First-principles data

crystal; symmetry; functional; result
orthorhombic ZnNiVO(PO4)2; Pnma; r2SCAN+U; separation of the two highest valence bands in the VBM spin channel 0.00 eV
monoclinic Ca3Ge2N2; P21/m; DFT (r2SCAN); "R(450 nm) 31 %; R(550 nm) 31 %; R(633 nm) 25 %; R(650 nm) 24 %"